Calculated properties

formula, space group, theory, remark, formation energy [eV per atom]
PdGe2, C2/m, PET-OMat-S (machine-learned potential), -, -0.20
tetragonal Ni2PdPt2Co5, P4/mmm, MS-B86bl, doubtful: it includes the strain energy of another functional's geometry, -0.04